crystal	space group	system	theory	remark	result
4H-SiC(0001), with one H on each top Si atom	-	etch step (*C)SiH3 + *Si-H → *C-*Si + SiH4(g), where the two that stay were already bonded before the step (SiH4 leaving, with a neighbour's H; once the site has reacted with 2 H2), 0.98 nm² cell	transition-state theory on rev-vdW-DF2//r2SCAN+rVV10	r2SCAN+rVV10 missed its lab check on barriers; on the hexagonally stacked one of this polytype's two terraces	base-10 logarithm of the rate constant k (s⁻¹) for crossing the activation barrier at 25 °C -5.3; base-10 logarithm of the rate constant k (s⁻¹) for crossing the activation barrier at 250 °C 2.8; base-10 logarithm of the rate constant k (s⁻¹) for crossing the activation barrier at 600 °C 7.2
wurtzite gallium(III) nitride	P63mc	Ca substitutional on Ga adjacent to an In substitutional on Ga (Ca_Ga–In_Ga), charge 0, spin 1/2, about C1 symmetry, nucleus: Ga with 4 N at 1.93 to 1.96 Å, 1.96 Å from the atom with the most spin	HSE	-	e²qQ/h for ⁶⁹Ga 21.7 MHz; asymmetry parameter η 0.26; net spin within the atom's Voronoi cell -0.008 electrons; local s-channel spin population (PAW-sphere projection) -0.005 electrons; p contribution to the site's PAW-sphere spin magnetisation -0.012 electrons; d contribution to the site's PAW-sphere spin magnetisation 0.008 electrons
C on O's site near the interface of amorphous HfO2 on amorphous InGa3Zn2O8	-	6.8 Å into the amorphous InGa3Zn2O8 from interface 2	HSE	one site in one model; a metastable level; the glass itself may hold the carrier; includes a wider rearrangement of the stack; this method missed its lab check	thermodynamic transition level ε(+3/+2) relative to the valence band maximum of amorphous InGa3Zn2O8 1.86 eV; thermodynamic transition level ε(+1/0) relative to the valence band maximum of amorphous InGa3Zn2O8 2.31 eV; thermodynamic transition level ε(-1/-2) relative to the valence band maximum of amorphous InGa3Zn2O8 2.50 eV
hydroxyl-terminated monoclinic HfO2(-111) with 2.3 terminal and 2.3 bridged OH per nm²	-	band of the Hf-O stretch of OH bonded to two Hf (one mode per cell) at the reacting site after the step O-H* + MoOCl4 → O-MoOCl3* + HCl, 1.3 nm² surface cell	rev-vdW-DF2	other bonds also changed, which the equation doesn't show; the product may have lower forms	average length of the stretching bonds 2.077 Å
germanium-I	-	Al on a lattice site adjacent to interstitial H (Al_Ge–H_i), at the measured lattice, charge 0, Cs symmetry, atom: the defect's Al, with 1 H and 3 Ge as neighbours	r²SCAN	the cell may be too small	on-site force constant along the stiffest axis (all other atoms fixed) 13.1 eV/Å²; on-site force constant along the intermediate principal axis (all other atoms fixed) 13.1 eV/Å²; on-site IFC (softest axis, other atoms fixed) 8.05 eV/Å²
amorphous InZnO_x (In/Zn = 1/2)	-	O atom (bonded to 1 In and 3 Zn; 3.94 Å from the defect) at an O vacancy holding two H (charge +2; as one H on metal and a hydroxyl; the missing O was bonded to 2 In and 2 Zn; nearest metals In at 2.1 Å, Zn at 2.1 Å, Zn at 2.4 Å, In at 2.8 Å and Zn at 3.0 Å)	r²SCAN	not checked against measurements; a learned potential made the glass; without the cell's charged background, about 0.2 eV higher per unit of positive charge; with the core hole its sign may differ	initial-state O 1s core-level shift (CLS) from the mean O binding energy in the defect-free film -0.18 eV; initial-state O 1s core-level shift (CLS) from the same atom's binding energy in the pristine structure 0.11 eV
aqueous-phase scission of the scandium–oxygen bond in Sc(OH)2(H2O)-OSc(OH)2(H2O) (a molecular model for Sc2O3) by HCl	-	3 extra explicit H2O, [preassociated etchant] = 1 M, via initial coordination of the entering group to the metal	LC-ωPBE-D3(BJ)/SMD//B3LYP-D4	this method missed its lab check; the change with temperature is unreliable; the metal has fewer neighbors than in many solids, so may react far more easily than its film; the metal may hold too few waters; ωB97M-V's barriers on metals are below measured ones; forms with a further bridge, which can be much lower, were left out	log10 of the per-bond transition state theory rate in s⁻¹ at 80 °C with 1 M preformed etchant complex 6.2
SiH2Cl2 adsorbed on Si-terminated NiSi2(111) precovered with 15.6 Ni per nm²	-	1.15 nm² cell	RPBE//rev-vdW-DF2	the same calculation in rev-vdW-DF2 missed its lab check on clean surfaces; an adsorbed state may be short-lived; it may split as it lands; it binds differently on the clean surface	ΔE_ads relative to the clean surface (positive = weaker adsorption) -1.04 eV
substitutional Al on a Si site at the C54 TiSi2(001)/bcc Ta(110) coincidence interface	-	one impurity atom per 1.18 nm², supercell of 6:15 surface unit cells, 10.7° in-plane rotation, 1.6% and 0.2% strain applied to tantalum, indexed with a < b < c	r²SCAN	this method missed its lab check; an idealized interface, with no sites tried inside the Ta; the conductor would break within itself first	Rice-Wang change in work of separation per solute atom, solute on the TiSi2 fracture surface (negative if embrittling) -0.01 eV; change in work of separation per unit area, solute on the TiSi2 fracture surface 0.00 J/m2
interstitial-type O defect near the interface of a monoclinic HfO2(001) layer on non-crystalline SiO2	-	2.2 Å into the monoclinic HfO2 from interface 1, bonded to 2 Hf + 1 O at charge +2, bonded to 2 Hf + 1 Si at charge -2	TASK	one site in one model; the defect moves or rebonds away from this site; not converged with the cell's size; its depth differs with its charge; the same calculation in HSE06 missed its lab check	Hubbard U of the defect level, U_eff, with q = +1 as the middle charge state 0.80 eV; Hubbard U of the defect level, U_eff, with q = 0 as the middle charge state -0.68 eV; Hubbard U of the defect level, U_eff, with q = -1 as the middle charge state 0.16 eV
Ru(chd)(CO)(ads) → Ru(CO)(ads) + chd(ads) on Ru(10-11)	-	chd: 1,3-cyclohexadiene	harmonic transition-state theory on rev-vdW-DF2	this method missed its lab check on barriers; an adsorbate's ring lies on the surface, and has nearly left its metal; close to its periodic image, so may depend on the cell's size; the barrier may be too low, as DFT didn't follow the whole path; DFT didn't follow the whole path	log10 of the forward rate coefficient in s⁻¹ at 200 °C -1.1; log10 of the forward rate coefficient in s⁻¹ at 300 °C 1.3; log10 of the forward rate coefficient in s⁻¹ at 400 °C 3.1
amorphous Si4O5N2	-	reaction Si-N + H2 → Si-H + H-N of one molecule with one Si-N bond, at one 1.71 Å bond picked as typical, with the attacked Si bonded to 1 O and 3 N, and the leaving N to 3 Si at angles of 113° and 119° to the bond	rev-vdW-DF2 on r2SCAN+rVV10 geometries	the same calculation in r2SCAN+rVV10 missed its lab check on reaction energies; a learned potential made the glass; the attacked bond doesn't fully break	product-state energy with the free molecule plus empty glass as the zero of energy (negative = more stable) 1.85 eV
cubic strontium titanium oxide	-	interstitial K (K_i)	r2SCAN with HSE06 band edges	a lower state may be missing	most positive stable charge state 1 e; minimum stable charge state 0.00 e
AlN(10-10) with 1 ML OH atop surface Al and 1 ML H atop surface N (one per site)	-	band of the symmetric C-H stretch of CH3 bonded to N (5 modes per cell) at the reacting site after the step O-H* + Hf(NMe2)4 → O-Hf(NMe2)3* + HNMe2, 0.9 nm² surface cell	rev-vdW-DF2	the product may have lower forms	average length of the stretching bonds 1.113 Å
hydroxylated monoclinic ZrO2(-111), with 4.5 bridging OH per nm²	-	C atom (bonded to 3 H and N; the lower in binding energy of 2 such) of intact adsorbed 1,3-dimethylimidazol-2-ylidene, coverage 0.75 per nm²	PBEsol ΔSCF on r2SCAN+rVV10 geometries	not checked against measurements; a bond of the surface opens	core-level C 1s binding-energy shift (relative to C bonded to 3 H and N in gaseous IMe) -0.89 eV
vitreous La2Si2O7	-	reaction Si-O + CH3OH → Si-OCH3 + H-O of one molecule with one Si-O bond, reaction at Si in 4-fold O coordination, cleaving a representative 1.64 Å bond to O that is linked to 1 Si and 2 La at 86° and 165° to the cleaved bond	PBE0-D3(BJ) on r2SCAN+rVV10 geometries	a learned potential made the glass; the molecule splits at another bond first	calculated Γ-point band gap of the product supercell 6.61 eV
aqueous conversion of [Zr(C4H4O6)(OH)(H2O)4]⁺ (distorted pentagonal bipyramidal, singlet, ligand bound by 1 alcohol O and 1 carboxyl O, protonated at alcohol O and carboxyl O) to [Zr(C4H4O6)(OH)(H2O)5]⁺ (dodecahedral, singlet, ligand bound by 1 alcohol O and 1 carboxyl O, protonated at alcohol O and carboxyl O)	-	balanced by liquid water; ligand, in any protonation state: L-tartrate	r2SCAN-D4/SMD//B3LYP-D4 with no outer waters	not checked against measurements	ΔG° at 25 °C 14.7 kJ mol⁻¹
diamond cubic Si	Fd-3m	As on Si's site next to Te on Si's site, net spin 1 μB at charge +2 and 0 μB at charge +1	HSE	it has rearranged away from the named sites; the pair isn't bound at some charges	ε(+2/+1) − E_v 0.07 eV; E_c − ε(+2/+1) 1.07 eV
α-Ga2O3 (R-3c) with W on 6.25% of the Ga sites (2.6×10²¹ cm⁻³)	-	periodic array of neutral dopants, at the undoped r2SCAN lattice, no spin-orbit coupling	LAK on r2SCAN geometries	not checked against measurements	VBM shift upon doping, with host-core alignment -0.084 eV; Bloch spectral weight of the VB edge 94 %; percentage contribution of tungsten to the valence band maximum (VBM) 0.3 %; E_v(minority spin) − E_v(majority spin) 0.025 eV; ΔE_C on doping (host-core aligned) 0.173 eV; retained spectral weight at the conduction band minimum (CBM) 94 %
MIM structure with a monoclinic HfO2(010) dielectric and TiN(001) electrodes	-	added Mg atom (bonded to 5 O at 1.92 to 2.38 Å; 3.2 Å into the monoclinic HfO2(010) from the electrode's outer plane) at Mg on Hf's site (3.2 Å into the monoclinic HfO2(010) from the electrode's outer plane) in a stack	r²SCAN	one small model of the interface; the stack has a lower, rebuilt form	net atomic charge of Mg from Bader analysis of the ground state 1.77 e; increase in electron population on the core-hole atom from states within about 1 eV of the Fermi energy 0.01
hexagonal tantalum mononitride (TaN)	P-62m	Mo substitutional on Ta (Mo_Ta), energetically preferred site among the inequivalent ones	PBEsol on r2SCAN geometries	not checked against measurements; may not be converged with the cell's size	Mo impurity formation energy, referenced to bulk Mo and bulk Ta 1.66 eV
low-cristobalite SiO2(101) (single-silanol coverage: 4.9 nm⁻²)	-	band of the bend of CH bonded to two C and Hf (the 2nd highest in wavenumber of 6 such; 2 modes per cell) at the reacting site after the step O-H* + HfCp2Me2 → O-Hf(C5H5)2Me* + CH4, 1.6 nm² surface cell	GGA-PBEsol	not checked against measurements; the product may have lower forms; rough, from few k-points	I_IR per cell (in-plane, x + y) 1.0 km/mol
the reaction Me-amd* + NH3* → HMe-amd* + NH2* on Co(0001)	-	HMe-amd: N,N'-dimethylacetamidine, Me-amd: N,N'-dimethylacetamidinate	optB88-vdW//rev-vdW-DF2	the same calculation in rev-vdW-DF2 missed its lab check	activation barrier with respect to the separately adsorbed reactants 0.91 eV
W(110), with half a layer of O in threefold hollows (2×1), after adsorbing 14.2 Cl per nm²	-	removal of one surface atom as WCl3(g), 1.13 nm² cell	rev-vdW-DF2//r2SCAN+rVV10	not checked against measurements; a rebuilt layer, which a real surface needn't reach; an upper bound	minimum removal energy over the sites sampled, any ligands coming from the surface 2.80 eV
fluorinated ZnO(10-10) in the wurtzite structure, 11.9×10¹⁴ F/cm²	-	ligand transfer F* + GeCl4 → Cl* + GeFCl3, which hands Cl to a top Zn atom (originally bonded to 4 F and 1 O), 1.34 nm² supercell	r2SCAN+rVV10	not checked against measurements; the surface is metastable, as it has a lower form	ΔE of the deepest bound state found vs. the separated reactants -1.24 eV; ΔE from the most strongly bound state found to the isolated products 0.78 eV
gas-phase oxygen transfer MoCp(CO)(NO) + N2O → MoOCp(CO)(NO) + N2	-	-	transition-state theory with Eckart tunneling on PW6B95-D3(BJ)//ωB97X-D3(BJ) (ωB97X-V for some structures)	the same calculation in ωB97M-V missed its lab check on rates; overstated, as the saddle lies below the reactants; a far lower saddle may exist	log10(k_∞/cm³ molecule⁻¹ s⁻¹) at 100 °C -15.3; log10(k_∞/cm³ molecule⁻¹ s⁻¹) at 200 °C -15.0; log10(k_∞/cm³ molecule⁻¹ s⁻¹) at 300 °C -14.8; log10(k_∞/cm³ molecule⁻¹ s⁻¹) at 400 °C -14.7
amorphous InGaO_x (In/Ga = 2/1)	-	O atom (neighbours Ga at 1.82 Å (which has 4 O), In at 2.04 Å (5 O), In at 2.19 Å (6 O)), quenched structure 4, no defects	HSE06 ΔSCF on r2SCAN geometries	not checked against measurements; a learned potential made the glass	O 1s BE shift vs. mean O BE of the defect-free film -0.39 eV
the gas-phase protolysis Ta(CH3)3(NH2)Cl + NH3 → Ta(CH3)3(NH2)2 + HCl	-	-	transition-state theory with Eckart tunneling on CCSD(T)//ωB97X-D3(BJ)	the same calculation in ωB97M-V missed its lab check on rates; a lower saddle may exist; its basis overbinds saddles with such heavy atoms, so the barrier is probably too low	log10(k_∞/cm³ molecule⁻¹ s⁻¹) at 100 °C -23.9; log10(k_∞/cm³ molecule⁻¹ s⁻¹) at 200 °C -21.8; log10(k_∞/cm³ molecule⁻¹ s⁻¹) at 300 °C -20.3; log10(k_∞/cm³ molecule⁻¹ s⁻¹) at 400 °C -19.3
Ir(111), with a quarter layer of O in fcc hollows (2×2)	-	Co atom (bonded to 5 C and Co) of intact adsorbed dicobalt hexacarbonyl tert-butylacetylene, coverage 0.98 per nm²	PBEsol ΔSCF on r2SCAN+rVV10 geometries	not checked against measurements; at best metastable, as a reacted form is lower; less sure for a transition metal in a compound	core-level Co 2p3/2 binding-energy shift (relative to Co bonded to 5 C and Co in gaseous CCTBA, after adding the adsorbate-free surface's work function) -1.64 eV
tetragonal magnesium difluoride (MgF2)	P42/mnm	rutile-type, [010] shear of (001) planes, otherwise stress-free	GGA-PBEsol	-	τ_true at shear strain γ = 1.4% 0.74 GPa; τ_true at shear strain γ = 3.5% 1.84 GPa; τ_true at shear strain γ = 7% 3.66 GPa; τ_true at shear strain γ = 10.5% 5.47 GPa; τ_true at shear strain γ = 14% 7.18 GPa; τ_true at shear strain γ = 17.5% 8.85 GPa
amorphous GaZnO_x (Ga/Zn = 1/1)	-	O atom (neighbours Ga at 1.81 Å (which has 4 O), Ga at 1.93 Å (5 O), Zn at 1.94 Å (4 O)), melt-quench model no. 2, without defects, 1 eV smearing, energy calibration from the experimental ZnO peak position	r2SCAN with a full core hole	such values missed their lab check; a learned potential made the glass	oxygen K-edge photoabsorption onset (defined by σ reaching 0.25 Mb) 532.30 eV; intensity-weighted mean energy of the O K-edge absorption (528–548 eV) 538.80 eV; O K-edge XAS peak position (1st of 2 peaks) 534.5 eV; energy position of oxygen K-edge XANES peak 2 of 2 537.5 eV
SiGe:Mg (F-43m, N_Mg = 7.3×10²⁰ cm⁻³, 3.12% of Si sites)	-	atomically ordered alloy, neutral dopants on a regular lattice, r2SCAN cell of the dopant-free crystal	r²SCAN	not checked against measurements	average relative lattice constant change expected on relaxing the supercell 0.248 %; linear lattice dilation per unit dopant density 3.39 Å^3; calculated bandgap shift caused solely by the dopants' lattice strain 0.011 eV